DFT results

Calculations on an arsenic-for-phosphorus substitution (next to 3 Al and 1 Ga) in AlGa2PSb2 (P1) (on 1 of 6 sublattice sites) with DFT-LDA yield a calculated E_LUMO − E_HOMO of 0.108 eV.

With r2SCAN meta-GGA, we obtain for AuCa3Ge2Sn3 (P-62m) a formation enthalpy of -0.6 eV atom⁻¹.

Calculations on Cd6S9SeTe2Zn6 (P31m) with DFT (PBEsol) yield a mh* (harmonic average over directions) of 0.276 m0 and an alloy formation enthalpy from the P3m1 parent compounds Cd2Zn2S3Se and Cd2Zn2S3Te of -1.589 meV atom⁻¹.

Calculations on a neutral tellurium-on-sulfur antisite in Pb2S2SnTe (P-3m1) (24 atoms per supercell, pure elements as reference) with DFT (PBEsol) yield a defect formation enthalpy ΔHf of 0.5 eV.

Calculations on Al2Ga2La (I4/mmm) with r2SCAN+SOC yield a density of states within about 0.4 eV of the Fermi energy of 0.419 states/eV per atom.

Calculations on Hf3S5Se3Ti (Cm) with r2SCAN+D3(BJ) yield a mh* (harmonic average over directions) of 0.380 m0.

With EAM (force field), we obtain for a (110)-oriented AgMg2Ni surface (Fm-3m) (film thickness 6.7 Å) a surface formation energy of 0.7 J/m^2.

With DFT (PBEsol), we obtain for a (10-11)-oriented Ga2Gd surface (P6/mmm) (film thickness 10.8 Å) an electron work function of 3.9 eV.